Calculated properties

compound	space group	functional	mean atomic volume [Å3/atom]
W6InSn	No. 200	r2SCAN	17